{"compound": "(331) antifluorite dimagnesium silicide surface", "system": "outermost layer Mg, subsurface Si, from the bulk band edges", "method": "r²SCAN", "E_vac − E_CBM [eV]": 3.35}
{"compound": "tetragonal ordered CuGa₀.₅Al₀.₅Te₂", "space_group": "#82", "system": "Ga-site vacancy, in the growth that favours it most", "method": "r²SCAN+rVV10 with HSE06 band edges", "remark": "further charges may be stable", "defect formation energy E^f for a mid-gap Fermi level [eV]": 0.99}
{"compound": "Ti2MoC3", "space_group": "Pnma", "system": "(100) surface, ending in MoC (out of Ti2MoC3) over Ti2C2 (out of Ti2MoC3), Ti2MoC3 and Ti2MoC3", "method": "r²SCAN", "vacuum work function [eV]": 4.10}
{"compound": "(111) B2 MnNi surface", "space_group": "#221", "system": "outermost layer Mn, subsurface Ni", "method": "r²SCAN", "vacuum work function [eV]": 3.88}
{"compound": "monoclinic Sr₂TaN₃", "space_group": "#15", "system": "Ta self-interstitial", "method": "r²SCAN with HSE06 band edges", "FWHM at 300 K of the luminescence from electron capture by a centre of charge +5 [eV]": 0.43}
{"compound": "orthorhombic MgZn₂S₃", "space_group": "#44", "system": "S-site F, site 2b at 0 0.5 0.23", "method": "HSE06", "transition level (−/+) above E_v [eV]": 2.89, "transition level (−/+) below E_c [eV]": 0.80}
{"compound": "orthorhombic CCdTS", "space_group": "#31", "system": "antisite Cu on the Cd sublattice", "method": "DD-RSH-CAM", "acceptor ionization energy (−/0) [eV]": 0.92, "acceptor level (−/0) below E_c [eV]": 0.65}
{"compound": "(112̄0) hexagonal gallium sesquisulfide surface", "system": "outermost layer Ga₅S₉, subsurface Ga", "method": "r²SCAN", "energy of filled surface states above the top of the valence band [eV]": 1.05, "azimuthally averaged tensile surface stress [N/m]": 0.0}
{"compound": "orthorhombic Te₂SeO₇", "space_group": "#31", "system": "Te self-interstitial, in equilibrium with the phases into which the crystal would decompose", "method": "r²SCAN+rVV10 with HSE06 band edges", "remark": "further charges may be stable", "defect formation energy E^f for a mid-gap Fermi level [eV]": 3.30}
{"compound": "alpha-trisilicon tetranitride", "space_group": "#159", "system": "Si-site Mg, site 6c at 0.09 0.83 0.29", "method": "r²SCAN with HSE06 band edges", "remark": "further charges may be stable", "no. of unpaired electrons for defect charge -1": 1, "no. of unpaired electrons for defect charge -2": 0.00}
{"compound": "zircon-type ScVO4", "space_group": "I41/amd", "system": "(110) surface, ending in 2 O over ScV, from the bulk band edges", "method": "r²SCAN", "valence band maximum below the vacuum level [eV]": 8.22}
{"compound": "zinc-blende boron nitride", "system": "interstitial C (Cᵢ) diffusion, charge state +2", "method": "RPA+ on r²SCAN's orbitals", "remark": "this method missed its lab check", "migration barrier in all three dimensions [eV]": 1.46}
{"compound": "orthorhombic strontium lutetium oxide", "space_group": "#62", "system": "Lu self-interstitial", "method": "r²SCAN with HSE06 band edges", "remark": "further charges may be stable", "transition level (+/3+) above E_v [eV]": 4.41, "transition level (+/3+) below E_c [eV]": 0.90, "donor level (0/+) above E_v [eV]": 4.54, "donor ionization energy (0/+) [eV]": 0.76}
{"compound": "Zn4Se3S", "space_group": "P-43m", "system": "(100) surface, ending in half a plane of Zn over SeS, from the bulk band edges", "method": "HSE06", "valence band maximum below the vacuum level [eV]": 6.00}
{"compound": "rock-salt tin monoarsenide", "space_group": "#225", "system": "neutral As-site vacancy, As-rich", "method": "r²SCAN", "formation energy before relaxation [eV]": 1.11}
{"compound": "orthorhombic Cd₂ZnSe₂S", "space_group": "#36", "system": "Zn-site Li, in the growth that favours it most", "method": "r²SCAN+rVV10 with HSE06 band edges", "defect formation energy E^f for a mid-gap Fermi level [eV]": 0.17}
{"compound": "tetragonal ZnBeSe₂", "space_group": "#122", "system": "Se self-interstitial, in the growth that favours it most", "method": "r²SCAN with HSE06 band edges", "E_form at the VBM (q = +2) [eV]": 2.27, "E_form at the VBM (q = +1) [eV]": 2.53, "E_form at the VBM (q = 0) [eV]": 3.10, "E_form at the VBM (q = -1) [eV]": 6.40, "E_form at the VBM (q = -2) [eV]": 9.50}
{"compound": "thortveitite-type indium pyrosilicate", "system": "In-site Mg", "method": "r²SCAN with HSE06 band edges", "remark": "further charges may be stable", "FWHM at 300 K of the luminescence from electron capture by a centre of charge 0 [eV]": 0.77}
{"compound": "(121) monoclinic ordered SrTe₀.₇₅S₀.₂₅ surface", "space_group": "#13", "system": "outermost layer Sr, subsurface Sr₂Te₃S, from the bulk band edges", "method": "HSE06", "valence band maximum below the vacuum level [eV]": 4.79}
{"compound": "Cu2MgSiSe3S", "space_group": "Cm", "system": "Co on Mg's site, in the growth that favours it most", "method": "r²SCAN with HSE06 band edges", "E_form at the VBM (q = +1) [eV]": 0.64, "E_form at the VBM (q = 0) [eV]": 0.38, "E_form at the VBM (q = -1) [eV]": 1.90, "E_form at the VBM (q = -2) [eV]": 4.71}
{"compound": "BeSiAsP", "space_group": "Cc", "system": "P on As's site, in the growth that favours it most", "method": "r²SCAN with HSE06 band edges", "defect formation energy E^f for a mid-gap Fermi level [eV]": -0.03}
{"compound": "rhombohedral SrCaNF", "space_group": "#160", "system": "Sr-site Li", "method": "r²SCAN with HSE06 band edges", "remark": "further charges may be stable", "E_ZPL (electron capture, initial charge 0) [eV]": 2.06, "d_FC (electron capture, initial charge state 0) [eV]": 0.60, "average phonon energy for electron capture in charge state 0 [meV]": 45, "S (Huang–Rhys, lower bound) for e⁻ capture at q = 0": 13.3, "classical nonradiative multiphonon (NMP) barrier for electron capture in charge state 0 [eV]": 0.88, "free-to-bound emission peak (radiative electron capture, initial q = 0) [eV]": 1.46}
{"compound": "K2ZrSi3O9", "space_group": "P63/m", "system": "N on O's site, site 6h at 0.48 0.39 0.25", "method": "DD-RSH-CAM", "acceptor ionization energy (−/0) [eV]": 4.66, "acceptor level (−/0) below E_c [eV]": 4.46}
{"compound": "rhombohedral La₃YO₆", "space_group": "#148", "system": "O-site F, site 18f at 0.03 0.21 0.41", "method": "r²SCAN with HSE06 band edges", "donor level (0/+) above E_v [eV]": 4.95, "donor ionization energy (0/+) [eV]": 0.44, "acceptor ionization energy (−/0) [eV]": 5.12, "acceptor level (−/0) below E_c [eV]": 0.27}
{"compound": "tetragonal vanadium(IV) fluoride", "space_group": "#139", "method": "r²SCAN+U+rVV10", "exfoliation energy (E_exf) [meV Å⁻²]": 20.8, "exfoliation energy E_exf [meV atom⁻¹]": 61, "monolayer ionization energy [eV]": 8.85, "monolayer electron affinity χ [eV]": 6.79}
{"compound": "(110) cubic La₆Mg₂₃C surface", "space_group": "#225", "system": "outermost layer 2 Mg, subsurface 2 La", "method": "r²SCAN", "vacuum work function [eV]": 3.39}
{"compound": "zinc-blende gallium(III) phosphide", "system": "phosphorus–gallium divacancy", "method": "r²SCAN", "double donor level (+/2+) above E_v [eV]": -0.11, "donor level (0/+) above E_v [eV]": 0.18, "transition level (2−/0) above E_v [eV]": 0.69, "triple acceptor level (3−/2−) above E_v [eV]": 1.66}
{"compound": "rhombohedral ordered LiTa₀.₁₂₅Nb₀.₈₇₅O₃", "space_group": "#146", "system": "Ta-site Ti, in the growth that favours it most", "method": "r²SCAN with HSE06 band edges", "remark": "further charges may be stable", "defect formation energy E^f for a mid-gap Fermi level [eV]": 0.52}
{"compound": "SnNb2O6", "space_group": "C2/c", "system": "Cl on O's site, site 8f at 0.07 0.08 0.59", "method": "r²SCAN with HSE06 band edges", "remark": "further charges may be stable", "E_ZPL (hole capture, initial charge 0) [eV]": 2.09, "relaxation energy E_rel (hole capture, initial charge 0) [eV]": 0.54, "⟨ħω⟩ (h⁺ capture, initial q = 0) [meV]": 75, "lower-bound estimate of the Huang–Rhys parameter S for hole trapping in charge state 0": 7.2, "classical energy barrier for hole capture by multiphonon emission at charge 0 [eV]": 1.11, "photoluminescence peak energy for radiative recombination of a valence-band hole with the defect in charge state 0 [eV]": 1.55}
{"compound": "KMgP", "space_group": "P4/nmm", "system": "(103) surface, ending in KP over Mg", "method": "r²SCAN", "energy of filled surface states above the top of the valence band [eV]": 0.15, "empty surface state depth below E_C [eV]": 0.91, "azimuthally averaged tensile surface stress [N/m]": 0.2}
{"compound": "rhombohedral calcium carbodiimide", "space_group": "#166", "system": "Ca self-interstitial", "method": "HSE06", "remark": "further charges may be stable", "double donor level (+/2+) above E_v [eV]": 2.66, "double donor level (+/2+) below E_c [eV]": 2.16, "donor level (0/+) above E_v [eV]": 3.20, "donor ionization energy (0/+) [eV]": 1.62}
{"compound": "(001) tetragonal PbTe₃ surface", "space_group": "#123", "system": "outermost layer PbTe, subsurface 2 Te", "method": "r²SCAN+rVV10", "vacuum work function [eV]": 4.67}